Calculated properties

Within r2SCAN meta-GGA, Ti segregant at the N-terminated Rh(111)/WC-type TaN(0001) coincidence interface (solute coverage 1 atom per 1.00 nm², 16:13 coincidence cell, 13.9° rotation, TaN strained 1.5% and 1.5%) (remark: not checked against measurements; an idealized interface, with no sites tried inside the TaN; the host has moments that may be an artifact; the fracture surfaces are metastable) is found to have a free-surface segregation energy from a substitutional site in bulk Rh (negative if bound) (solute on the TaN fracture surface) of -1.43 eV. Within ωB97M-V//ωB97X-D3(BJ), the gas-phase reaction MoH2Cp2 + Si(NH2)4 → MoH2(NH2)Cp + Si(NH2)3(cyclo[CHCHCHCHCH]) (second reactant: a molecular model of an amino group; surface modeled: silicon nitride) (remark: another of the model's groups binds in the highest saddle, which may lie too low) is found to have a Eckart tunneling factor at the highest transition state (100 °C) of 1, a Eckart tunneling factor at the highest transition state (200 °C) of 1, a Eckart tunneling factor at the highest transition state (300 °C) of 1 and a Eckart tunneling factor at the highest transition state (400 °C) of 1. Within ωB97X-D3(BJ), the transition state of the gas-phase abstraction Ir(Me-amd)(CO)2 + O → Ir(CH3NC(CH2)NCH3)(CO)2 + OH (triplet path; Me-amd: N,N'-dimethylacetamidinate) is found to have a C-H distance (breaking bond) of 1.37 Å, a C-H Mayer bond order (breaking bond) of 0.49, a O-H distance (forming bond) of 1.20 Å and a O-H Mayer bond order (forming bond) of 0.49. Within HSE06 (partly with r2SCAN force constants) + T-matrix and Boltzmann transport, a P-for-N substitution in β-Si3N4 [P63/m, No. 176] (Wyckoff 6h (N), charge -2, P off-centre, without free-carrier scattering, 1e20 cm⁻³ defects, averaged over crystal directions) (remark: the same calculation in r2SCAN missed its lab check on dopants that give free carriers; the defect's scattering is probably a little low; this method makes the pure crystal's conductivity far too high; a defect's relative effect may be much too large) is found to have a reduction of the lattice thermal conductivity at 300 K of 61 %. Within PBEsol ΔSCF on r2SCAN+rVV10 geometries, an N atom (in C8H25HfN4; bonded to 2 C and Hf; one of 3 alike) of reacted Hf(NMe2)4 (turned into C8H25HfN4 (with H from the slab, on F)) on GaN(10-10), with one F on each top Ga and one H on each top N (coverage 1.01 per nm²) (remark: its lab check passed, but had no case like this; other products may be lower) is found to have a core-level N 1s binding energy (from the vacuum level of the adsorbate-free surface, calibrated to one measured line) of 403.74 eV and a core-level N 1s binding-energy shift (relative to the substrate's own line) of -0.09 eV. [Ge(C6H4O2)2(OH)(H2O)]- in aqueous media (octahedral, singlet, ligand bound by 4 phenolic O; ligand, in any protonation state: catecholate) was studied in B3LYP-D4/C-PCM with 12 explicit outer waters, where its mean bond length from Ge to the ligand's phenolic O equals 1.910 Å, its mean bond length from Ge to hydroxide equals 1.851 Å, its mean bond length from Ge to water equals 2.012 Å, its number of hydrogen bonds donated to the outer waters equals 3 and its number of hydrogen bonds accepted from the outer waters equals 6. layered hexagonal (held flat) AlN with Ca on 8.33% of the cation sites and Hf on 8.33% of the cation sites (clamped to the wurtzite phase's (0001) plane at -3% biaxial strain, one quasi-random Al40Ca4Hf4N48 cell) was studied in GGA-PBEsol (remark: not checked against measurements), where its lattice constant a equals 3.114 Å and its lattice constant c equals 4.794 Å. Within r2SCAN ΔSCF on r2SCAN+rVV10 geometries, a C atom (in C5H5Co; bonded to H, 2 C and Co; one of 5 alike) of the adsorbed product of the step Co(C5H5)(CO)* → Co(C5H5)* + CO* (earlier: CoCp(CO)2 dissociates at its bond to CO) on adsorbate-free Ru (0001) facet (adsorbate coverage of 0.99 per nm²) (remark: not checked against measurements; not fully relaxed in its magnetic state; may be in another magnetic state; the product may have lower forms) is found to have an initial-state part of the C 1s shift (relative to C bonded to H, 2 C and Co in gaseous CoCp(CO)2, after adding the adsorbate-free surface's work function) of 0.55 eV. A Ga atom (bonded to 4 O; 3.17 Å from the defect) at an O vacancy holding one H (charge -1; as H on metal; the missing O was bonded to 3 Ga; nearest metals Ga at 1.9 Å, Ga at 2.0 Å, Ga at 2.5 Å, Ga at 2.9 Å and Zn at 3.0 Å) in amorphous Ga-Zn oxide (Ga:Zn = 5:1) was studied in r2SCAN meta-GGA (remark: such values missed their lab check; a learned potential made the glass; metals trap two of the electrons; includes a lasting rearrangement of the glass; the sign means little, as η is near 1), where its quadrupole coupling C_Q of ⁷¹Ga equals 11.0 MHz and its field-gradient asymmetry η equals 0.94. The reaction O-Mn(EtCp)* + H2 → O-MnH* + EtCpH (co-reactant's ligand exchange; following O-H* + Mn(EtCp)2 → O-Mn(EtCp)* + EtCpH; the grafted Mn is bonded to one O and one OH of the surface) on α-cristobalite SiO2(101) with 4.9 single silanols per nm² (1.63 nm² cell) was studied in r2SCAN+rVV10, where its length of the new Mn-H bond in the product equals 1.68 Å. O interstitial defect in the vicinity of the orthorhombic Hf0.5Zr0.5O2(100)/a-SiO2 interface (site in a-SiO2 at 1.0 Å from interface no. 2, bound to 1 O in the +2 state and to 1 Hf plus 1 Si in the -2 state) was studied in HSE06 hybrid DFT (remark: one site in one model), where its net spin moment (charge state 0) equals 0.00 μB, its length of the O atom's shortest bond, to O (charge state 0) equals 1.417 Å and its intrinsic atomic orbital (IAO) charge of the O atom (charge state 0) equals -0.38 e. Within HSE06 on r2SCAN geometries, an O atom (bonded to 3 Ga; 3.17 Å from the defect) at interstitial H (charge +1; as a hydroxyl; nearest metals Ga at 2.6 Å, Ga at 2.6 Å, In at 2.7 Å, Zn at 2.8 Å and Ga at 2.8 Å) in In-Ga-Zn oxide (amorphous, 2:3:1 metal atomic ratio) (remark: such values missed their lab check; a learned potential made the glass; includes a lasting rearrangement of the glass) is found to have a quadrupole coupling C_Q of ¹⁷O of 5.72 MHz. Within r2SCAN meta-GGA, K migration by the vacancy mechanism in NbB2 [P6/mmm] (on Nb's site, paired with a vacancy of Nb) (remark: not checked against measurements; the ideal crystal is unstable in this method) is found to have a solute-vacancy binding energy (positive if they attract) of 0.03 eV. Within optB86b-vdW on r2SCAN geometries, a Na interstitial in IrO2 (iridium oxide) [P42/mnm, No. 136] (remark: not checked against measurements) is found to have a solution energy (against bulk Na) of 1.26 eV. An In atom (bonded to 5 O; to 6 O without the defect; 2.66 Å from the defect) at an O vacancy (charge 0; the missing O was bonded to 2 In, 1 Ga and 1 Zn; nearest metals Zn at 1.5 Å, Ga at 1.6 Å, In at 2.7 Å, In at 2.7 Å and Zn at 3.2 Å) in In-Ga-Zn oxide (amorphous, 2:1:2 metal atomic ratio) was studied in HSE06 on r2SCAN geometries (remark: such values missed their lab check, which had only other elements; a learned potential made the glass), where its quadrupole coupling C_Q of ¹¹⁵In equals -351 MHz. The recoil ejection of AsS from the surface of GaAs(100)-(2×2), ending in As-S pairs (kick along the outward normal to the group AsS as a whole with ligands that it shared with its neighbours, which has 2 As-Ga and 2 S-Ga bonds to the surface and whose As is outermost, 1.28 nm² cell at 0 K, one trajectory after a recoil of 7.787 eV) was studied in r2SCAN molecular dynamics, where its rise of the AsS (at 15.08 fs) equals 0.550 Å, its rise of the AsS (at 31.75 fs) equals 1.07 Å, its rise of the AsS (at 52.81 fs) equals 1.58 Å, its rise of the AsS (at 78.18 fs) equals 2.03 Å, its rise of the AsS (at 112.15 fs) equals 2.53 Å and its rise of the AsS (at 150.37 fs) equals 3.01 Å.